gaseous W(CO)4(PF3), name: tetracarbonyl(trifluorophosphine)tungsten; PBE0-D3(BJ)//ωB97X-D3(BJ) (remark: not checked against measurements); vertical IE: 8.54 eV; adiabatic ionization potential: 8.35 eV; vertical electron affinity EA_v: 2.11 eV; EA (adiabatic): 2.36 eV; vertical photodetachment energy of the anion: 2.65 eV
gaseous Zn(NCO)2, name: bis(isocyanato)zinc; B2GP-PLYP-D3(BJ)//ωB97X-D3(BJ) (remark: not checked against measurements); vertical IE: 10.77 eV; adiabatic ionization potential: 10.96 eV; vertical electron affinity EA_v: 0.19 eV; EA (adiabatic): 1.29 eV; vertical photodetachment energy of the anion: 2.66 eV
gaseous NHF, name: fluorohydridonitrogen; r²SCAN-D4//ωB97X-D3(BJ) (remark: not checked against measurements); vertical IE: 12.13 eV; vertical electron affinity EA_v: 0.25 eV; adiabatic electron affinity (anion is a weakly bound complex of fragments): 1.14 eV; anion vertical detachment energy (anion consists of loosely bound fragments): 3.69 eV
gaseous SiCl(NH2)2, name: diamidochlorosilicon; CCSD(T)//ωB97X-D3(BJ) (remark: not checked against measurements); vertical IE: 7.77 eV; adiabatic ionization potential: 6.16 eV; vertical electron affinity EA_v: 0.72 eV; EA (adiabatic): 1.59 eV; vertical photodetachment energy of the anion: 2.85 eV